With r²SCAN's bands with HSE06's correction to the gap (with spin-orbit coupling), we obtain for hexagonal KSnSb (space group P63mc, hexagonal) (temperature: 600, doping: 19) a calculated CBM − VBM energy difference with spin-orbit interaction (negative for overlap) of 0.66 eV.

With r²SCAN's bands with HSE06's correction to the gap (with spin-orbit coupling), we obtain for rhombohedral Rb3Ag3P2 (space group R-3m, rhombohedral) (temperature: 600, doping: 19) a calculated CBM − VBM energy difference with spin-orbit interaction (negative for overlap) of 1.97 eV.

Calculations on orthorhombic CsZnTiOF5 (space group Imma, orthorhombic) (temperature: 600, doping: 21) with r²SCAN's bands with HSE06's correction to the gap (with spin-orbit coupling) yield a calculated CBM − VBM energy difference with spin-orbit interaction (negative for overlap) of 4.95 eV.